| Formula | Space group | Functional | Result |
|---|---|---|---|
| Nb2ZrN | P4/nmm, tetragonal | r2SCAN | minimum optical phonon frequency ω_min at the Γ point (imaginary modes negative) 84.59 cm⁻¹ |
| In2CdSiO6 | R3, rhombohedral | PBEsol | minimum optical phonon frequency ω_min at the Γ point (imaginary modes negative) 97.82 cm⁻¹; mean clamped-ion dielectric constant 4.735; static refractive index n(0) averaged over directions 2.176; optical birefringence (extraordinary minus ordinary) -0.061 |
| AlInPSb | P21/m, monoclinic | r2SCAN | minimum optical phonon frequency ω_min at the Γ point (imaginary modes negative) 30.90 cm⁻¹ |
| PdAuSb | F-43m, cubic | PBEsol | minimum optical phonon frequency ω_min at the Γ point (imaginary modes negative) 100.9 cm⁻¹ |